r2SCAN+U predicts that rhombohedral Ca2FeOsO6 [R32] has a mean atomic volume of 12 Å3/atom.